Calculated properties

formula & symmetry & case & method & remark & result \\
\hline
Si vacancy near the Al2O3/4H-SiC(0001) interface & - & in 4H-SiC, 5.9 Å from interface 1 on the Si face (0001) facing Al2O3, bonded to 4 C & HSE06 & one site in one model; the defect moves or rebonds away from this site; this method missed its lab check & E_vert(+1 → 0) − E_V in 4H-SiC 2.51 eV; structural relaxation energy after vertical charging, q = +1 to q = 0 0.46 eV; E_vert(0 → +1) − E_V in 4H-SiC 1.54 eV; structural relaxation energy after vertical charging, q = 0 to q = +1 0.51 eV; ΔQ (+1/0) 1.6 amu^½ Å \\
h-BN & P63/mmc & Al on B's site, at the measured lattice, charge -1, spin 1/2, about Cs symmetry, nucleus: N with 2 B at 1.41 Å and 1 Al at 1.79 Å, 3.34 Å from the atom with the most spin & HSE06 & this charge is never the stable one & ¹⁴N principal hyperfine coupling constant (smallest in magnitude) 9.31 MHz; intermediate-magnitude principal value of the ¹⁴N hyperfine tensor 9.42 MHz; largest-magnitude principal component of the nitrogen-14 hyperfine interaction 17.2 MHz; core-polarization contribution to the ¹⁴N isotropic hyperfine coupling constant -2.20 MHz \\
dinickel silicide & Pnma & osmium at an interstitial site (Os_{i}) & r2SCAN & not checked against measurements; it pushes an atom of Ni off its site & solution energy of Os relative to bulk Os 3.75 eV \\
CH3NC(CH2)N* → CH2CN* + CH3N* on Al-terminated NiAl(100) & - & - & optB88-vdW//rev-vdW-DF2 & the same calculation in rev-vdW-DF2 missed its lab check & E_TS − E_IS, with the adsorbed reactant as initial state 1.15 eV \\
reaction C2H5* → CH3CH* + H* on Al-terminated D023-ZrAl3(110) & - & - & r2SCAN+rVV10//rev-vdW-DF2 & not checked against measurements & ΔE of reaction with adsorbates at infinite separation -0.13 eV \\
wurtzite CdS (P63mc) with In on 1.39% of the Cd sites (2.8×10²⁰ cm⁻³) & - & periodic array of neutral dopants, at the undoped r2SCAN+rVV10 lattice, no spin-orbit coupling & LAK on r2SCAN geometries & not checked against measurements & penetration of the Fermi level into the conduction band of the impurity-free host with as many electrons in a uniform positive background 0.625 eV \\
β-silicon nitride & - & silicon–magnesium defect pair (SiN–MgSi), N site in a shell of 3 Si, mean radius 1.74 Å, charge states +2 and +1 with net moments of 1 μB and 0 μB respectively, the +1 state being metastable & HSE06 & it has rearranged away from the named sites; a lower electronic state was found; such values missed their lab check & luminescence band width at 0 K for capture of an electron by the defect with charge +2 0.46 eV; 0 K emission peak width (FWHM) for capture of a VBM hole by the +1 charge state 0.53 eV \\
amorphous Ga-Zn-O with Ga:Zn = 5:1 & - & O atom (bonded to 3 Ga; 2.47 Å from the defect) at an O vacancy with two H 2.7 and 4.2 Å away (charge +2; as one H on metal and a hydroxyl; the missing O was bonded to 3 Ga; the metals nearest to the vacant site are Ga at 2.0 Å, Ga at 2.1 Å, Ga at 2.4 Å, Ga at 2.8 Å and Ga at 3.4 Å) & r2SCAN & not checked against measurements; a learned potential made the glass; without the cell's charged background, about 0.2 eV higher per unit of positive charge; with the core hole its sign may differ & O 1s XPS binding energy shift (initial-state approximation) referenced to the mean of all O sites in the defect-free film -0.20 eV; O 1s binding energy shift without final-state effects, relative to the same atom in the absence of the defect -0.54 eV \\